Computed values

r2SCAN+U predicts that spinel MnRh2O4 has a computed band gap of 1.31 eV.

HSE06 hybrid DFT gives Au2TeS in Cm a computed band gap of 0.15 eV.

GW (G₀W₀@r2SCAN) predicts that CuGaGeTe4 in I-4 (start: r²SCAN) has a computed band gap of 0.81 eV.

HSE06+D3 gives CsLi2BS3 in Pnma a computed band gap of 4.14 eV.